Simulation summary

[DFT-PBEsol] palladium at the Σ3 (110) twist boundary in body-centered cubic molybdenum, solute concentration at the boundary of 1 atom/0.84 nm² (remark: the same calculation in r2SCAN missed its lab check): minimum segregation energy over all sites, relative to a substitutional site in bulk Mo (negative if bound) = -0.44 eV